Simulation summary

## nickel orthotitanate (Ni$_2$TiO$_4$) (No. 227)
r²SCAN results
E$_{form}$: -2.14 eV per atom

## IrCoCu₂Al₆ (No. 164), P-3m1 order with 33% unlike pairs
PBEsol results
E$_{form}$: -0.49 eV per atom